First-principles data

Formula & System & Theory & Calculated band gap E$_{g}$ [eV] & measured \\
\hline
fluorite CeO$_{2}$ & using the r²SCAN-relaxed structure & G0W0 from r²SCAN, plus r²SCAN's shift by spin-orbit coupling & 3.2 & band gap = 3.2 eV (approximate value) \\